optB88-vdW//rev-vdW-DF2 gives the CH3Br adsorbate on the mixed molybdenum/nitrogen termination of beta-Mo2N(001) (remark: the same calculation in rev-vdW-DF2 missed its lab check on binding energies) a Gibbs adsorption energy within the harmonic approximation at 200 °C and 10 Pa of 0.19 eV, a Gibbs adsorption energy within the harmonic approximation at 300 °C and 10 Pa of 0.41 eV and a Gibbs adsorption energy within the harmonic approximation at 400 °C and 10 Pa of 0.62 eV.

optB88-vdW//rev-vdW-DF2 gives H2O adsorbed on the Si-terminated (112) surface of tetragonal MoSi2 (remark: the same calculation in rev-vdW-DF2 missed its lab check on binding energies) a Gibbs adsorption energy within the harmonic approximation at 200 °C and 10 Pa of 0.66 eV, a Gibbs adsorption energy within the harmonic approximation at 300 °C and 10 Pa of 0.87 eV and a Gibbs adsorption energy within the harmonic approximation at 400 °C and 10 Pa of 1.08 eV.

optB88-vdW//rev-vdW-DF2 gives c-C(CH2)CHCHCHCH adsorbed on HfSi(210) with Si termination (cell axes b < c < a) (remark: the same calculation in rev-vdW-DF2 missed its lab check on binding energies) a Gibbs adsorption energy within the harmonic approximation at 200 °C and 10 Pa of -1.01 eV, a Gibbs adsorption energy within the harmonic approximation at 300 °C and 10 Pa of -0.72 eV and a Gibbs adsorption energy within the harmonic approximation at 400 °C and 10 Pa of -0.43 eV.

optB88-vdW//rev-vdW-DF2 predicts that CH3I adsorbed on Al/Sc-terminated Al3Sc(111) (remark: the same calculation in rev-vdW-DF2 missed its lab check on binding energies) has a Gibbs adsorption energy within the harmonic approximation at 200 °C and 10 Pa of 0.29 eV, a Gibbs adsorption energy within the harmonic approximation at 300 °C and 10 Pa of 0.51 eV and a Gibbs adsorption energy within the harmonic approximation at 400 °C and 10 Pa of 0.72 eV.

rev-vdW-DF2 predicts that CH3CH(CH3)OH* on N/Ti-terminated TiN(100) (remark: this method missed its lab check on binding energies) has a Gibbs adsorption energy within the harmonic approximation at 200 °C and 10 Pa of 0.44 eV, a Gibbs adsorption energy within the harmonic approximation at 300 °C and 10 Pa of 0.69 eV and a Gibbs adsorption energy within the harmonic approximation at 400 °C and 10 Pa of 0.94 eV.

r²SCAN+rVV10//rev-vdW-DF2 gives CH3Cl adsorbed on the (110) facet of Al3Ta with Al as the terminating layer (remark: the same calculation in rev-vdW-DF2 missed its lab check on binding energies) a Gibbs adsorption energy within the harmonic approximation at 200 °C and 10 Pa of 0.67 eV, a Gibbs adsorption energy within the harmonic approximation at 300 °C and 10 Pa of 0.87 eV and a Gibbs adsorption energy within the harmonic approximation at 400 °C and 10 Pa of 1.07 eV.

optB88-vdW//rev-vdW-DF2 predicts that SiBr3Cl adsorbed on Si-terminated ZrSi2(021) (axes c < a < b) (remark: the same calculation in rev-vdW-DF2 missed its lab check on binding energies) has a Gibbs adsorption energy within the harmonic approximation at 200 °C and 10 Pa of 0.71 eV, a Gibbs adsorption energy within the harmonic approximation at 300 °C and 10 Pa of 0.97 eV and a Gibbs adsorption energy within the harmonic approximation at 400 °C and 10 Pa of 1.22 eV.

RPBE//rev-vdW-DF2 gives Al(CH3)Cl2 adsorbed on Al-terminated Al3Ti(110) (remark: the same calculation in rev-vdW-DF2 missed its lab check on binding energies) a Gibbs adsorption energy within the harmonic approximation at 200 °C and 10 Pa of 0.36 eV, a Gibbs adsorption energy within the harmonic approximation at 300 °C and 10 Pa of 0.62 eV and a Gibbs adsorption energy within the harmonic approximation at 400 °C and 10 Pa of 0.87 eV.

optB88-vdW//rev-vdW-DF2 predicts that cyclo[CH(SiCl3)CHCHCHCH] adsorbed on Si-terminated MnP-type RhSi(011) (axes b < a < c) (remark: the same calculation in rev-vdW-DF2 missed its lab check on binding energies) has a Gibbs adsorption energy within the harmonic approximation at 200 °C and 10 Pa of -0.23 eV, a Gibbs adsorption energy within the harmonic approximation at 300 °C and 10 Pa of 0.08 eV and a Gibbs adsorption energy within the harmonic approximation at 400 °C and 10 Pa of 0.38 eV.

optB88-vdW//rev-vdW-DF2 gives AlH2I* on Al/Ni-terminated NiAl(110) (remark: the same calculation in rev-vdW-DF2 missed its lab check on binding energies) a Gibbs adsorption energy within the harmonic approximation at 200 °C and 10 Pa of -0.66 eV, a Gibbs adsorption energy within the harmonic approximation at 300 °C and 10 Pa of -0.39 eV and a Gibbs adsorption energy within the harmonic approximation at 400 °C and 10 Pa of -0.12 eV.

RPBE//rev-vdW-DF2 predicts that SiH3Cl* on Si/Ti-terminated Ti5Si3(0001) (remark: the same calculation in rev-vdW-DF2 missed its lab check on binding energies; its magnetic state may differ from rev-vdW-DF2's; the program warned about an electronic state) has a Gibbs adsorption energy within the harmonic approximation at 200 °C and 10 Pa of -0.46 eV, a Gibbs adsorption energy within the harmonic approximation at 300 °C and 10 Pa of -0.20 eV and a Gibbs adsorption energy within the harmonic approximation at 400 °C and 10 Pa of 0.05 eV.

optB88-vdW//rev-vdW-DF2 gives MoOBr adsorbed on Mo(110) (remark: the same calculation in rev-vdW-DF2 missed its lab check on binding energies) a Gibbs adsorption energy within the harmonic approximation at 200 °C and 10 Pa of -4.55 eV, a Gibbs adsorption energy within the harmonic approximation at 300 °C and 10 Pa of -4.25 eV and a Gibbs adsorption energy within the harmonic approximation at 400 °C and 10 Pa of -3.95 eV.

rev-vdW-DF2 gives H2O2 adsorbed on Ir(111) (remark: this method missed its lab check on binding energies) a Gibbs adsorption energy within the harmonic approximation at 200 °C and 10 Pa of 0.46 eV, a Gibbs adsorption energy within the harmonic approximation at 300 °C and 10 Pa of 0.69 eV and a Gibbs adsorption energy within the harmonic approximation at 400 °C and 10 Pa of 0.91 eV.

RPBE//rev-vdW-DF2 predicts that CuO adsorbed on the Cu(111) surface (remark: the same calculation in rev-vdW-DF2 missed its lab check on binding energies) has a Gibbs adsorption energy within the harmonic approximation at 200 °C and 10 Pa of -1.87 eV, a Gibbs adsorption energy within the harmonic approximation at 300 °C and 10 Pa of -1.62 eV and a Gibbs adsorption energy within the harmonic approximation at 400 °C and 10 Pa of -1.37 eV.

rev-vdW-DF2 gives HN(CH3)2 adsorbed on the Si-terminated (112) surface of tetragonal WSi2 (remark: this method missed its lab check on binding energies) a Gibbs adsorption energy within the harmonic approximation at 200 °C and 10 Pa of -0.13 eV, a Gibbs adsorption energy within the harmonic approximation at 300 °C and 10 Pa of 0.12 eV and a Gibbs adsorption energy within the harmonic approximation at 400 °C and 10 Pa of 0.37 eV.

rev-vdW-DF2 predicts that HCOOH adsorbed on the W(110) surface (remark: this method missed its lab check on binding energies) has a Gibbs adsorption energy within the harmonic approximation at 200 °C and 10 Pa of -0.46 eV, a Gibbs adsorption energy within the harmonic approximation at 300 °C and 10 Pa of -0.18 eV and a Gibbs adsorption energy within the harmonic approximation at 400 °C and 10 Pa of 0.09 eV.